Q: What does r²SCAN-L give for Mg4SiGeO8 (P3m1)?
A: The hole conductivity effective mass (directional harmonic mean) is 3.645 m_e.

Task: estimate the r²SCAN+D4 result for rhombohedral ZnCaAsCl (#166).
Answer: hole conductivity effective mass (directional harmonic mean) 0.335 m_e

Q: What does DFT-LDA give for FrCuO (Cmcm)?
A: The hole conductivity effective mass (directional harmonic mean) is 2.229 m_e.

Task: estimate the DFT-LDA result for trigonal SnBa₂Te₃ (#164) (remark: doubtful).
Answer: hole conductivity effective mass (directional harmonic mean) 0.648 m_e